Formula, Symmetry, System, Method, Remark, Result
tetragonal PbPd6Bi intermetallic, P4/mmm, -, PBEsol, "doubtful: the k-mesh, or the interpolation on it, may be too coarse", density of states within about 0.2 eV of the Fermi level 0.448 states/eV per atom
tetragonal V3Ag2 intermetallic, I4/mmm, -, WC, -, density of states within about 0.2 eV of the Fermi level 0.803 states/eV per atom
CaC2-type yttrium dicarbide, -, uniaxially strained by +2% along [110], PBEsol+SOC, -, "density of states within about 0.2 eV of the Fermi level 0.250 states/eV per atom; mean Fermi velocity 9.385 10⁵ m/s; energy relative to the unstrained cell 3.372 meV/atom; uniaxial stress, positive in tension 3.968 GPa"
orthorhombic Co5Ag3 intermetallic, Pmm2, -, r2SCAN, -, density of states within about 0.2 eV of the Fermi level 0.727 states/eV per atom; spin polarisation near the Fermi level -65.29 %; largest spin moment on one atom 1.998 μB
monoclinic NbWMo intermetallic, C2/m, 8 GPa, r2SCAN, "doubtful: the average over energy may be far from the value at the Fermi level itself, and can even change the other way", density of states within about 0.2 eV of the Fermi level 0.455 states/eV per atom
tetragonal MgSiBi2, P4/mmm, -, rSCAN, -, density of states within about 0.2 eV of the Fermi level 0.494 states/eV per atom; mean Fermi velocity 9.313 10⁵ m/s
rhombohedral barium copper arsenide BaCu4As2, R-3m, "(0001) biaxial strain, ε_∥ = +1.6%, ε_⊥ = 0", PBEsol, -, "density of states within about 0.2 eV of the Fermi level 0.250 states/eV per atom; energy relative to the unstrained cell 5.765 meV/atom; mean in-plane stress, positive in tension 3.370 GPa"
trigonal Pt3TeS3Se2, P3m1, -3% biaxial strain parallel to (0001), OFR2, -, density of states within about 0.2 eV of the Fermi level 0.117 states/eV per atom
trigonal Ir2Cu3Al3 intermetallic, P3m1, +1.5% biaxial strain parallel to (0001), r2SCAN, -, density of states within about 0.2 eV of the Fermi level 0.286 states/eV per atom
Ce2Ru2Al2C, C2/m, -1.5% uniaxial strain along [100], HSEsol, -, density of states within about 0.2 eV of the Fermi level 0.456 states/eV per atom; spin polarisation near the Fermi level 0.15 %; largest spin moment on one atom 0.940 μB
tetragonal lanthanum aluminum oxide LaAlO, P4/nmm, -, OFR2, -, density of states within about 0.2 eV of the Fermi level 0.538 states/eV per atom
cubic MgTaCo2 intermetallic, Fm-3m, -, MN12-SX, -, density of states within about 0.2 eV of the Fermi level 0.215 states/eV per atom; spin polarisation near the Fermi level 96.65 %; largest spin moment on one atom 1.291 μB
tetragonal MoPt5Cu4 intermetallic, P4/mmm, "(001) biaxial strain, ε_∥ = +2%, ε_⊥ = 0", LDA, -, density of states within about 0.2 eV of the Fermi level 0.822 states/eV per atom
orthorhombic Mg2Cd3InCu2 intermetallic, C222, -, r2SCAN, -, density of states within about 0.2 eV of the Fermi level 0.296 states/eV per atom
orthorhombic AuPd4In intermetallic, Cmmm, -, HSE06, doubtful: it relaxed to a cell whose proportions differ from the given one's by over 8%, density of states within about 0.2 eV of the Fermi level 0.224 states/eV per atom; shear modulus (Hill average) 37.08 GPa; Young's modulus (Hill average) 102.8 GPa; Poisson's ratio (Hill average) 0.387; longitudinal speed of sound in a polycrystal 3.986 km/s; transverse speed of sound in a polycrystal 1.713 km/s
monoclinic ZrSnSe2Te2, P2/m, fixed TiSnSe2Te2 cell, r2SCAN+D3(BJ), -, density of states within about 0.2 eV of the Fermi level 0.284 states/eV per atom; shear modulus (Hill average) 16.39 GPa; Young's modulus (Hill average) 43.71 GPa; Poisson's ratio (Hill average) 0.334
trigonal Hf2Ni3CuAl2 intermetallic, P3m1, -, OFR2, -, density of states within about 0.2 eV of the Fermi level 0.401 states/eV per atom
tetragonal TaPd8 intermetallic, I4/mmm, -, LDA (VWN), -, density of states within about 0.2 eV of the Fermi level 0.812 states/eV per atom
orthorhombic La2Cu2Cd intermetallic, Immm, -, PBEsol+SOC, -, density of states within about 0.2 eV of the Fermi level 0.776 states/eV per atom
hexagonal Sr2Ag2PSb, P-6m2, 2 GPa, AM05, -, density of states within about 0.2 eV of the Fermi level 0.053 states/eV per atom
tetragonal YPd2Sn2 intermetallic, I4/mmm, -, HSE06, -, density of states within about 0.2 eV of the Fermi level 0.396 states/eV per atom
tetragonal yttrium cobalt phosphide YCo2P2, P4/nmm, fixed YRh2P2 cell, r2SCAN, -, density of states within about 0.2 eV of the Fermi level 0.540 states/eV per atom; spin polarisation near the Fermi level -20.36 %; largest spin moment on one atom 1.092 μB
Y3Sc3C2, C2/m, C2/m order with 61% unlike pairs, rev-vdW-DF2, -, density of states within about 0.2 eV of the Fermi level 1.252 states/eV per atom
cubic BiNiO3 (bismuth nickelate), Pm-3m, -, WC, -, density of states within about 0.2 eV of the Fermi level 0.339 states/eV per atom; energy relative to the R-3c structure 81.39 meV/atom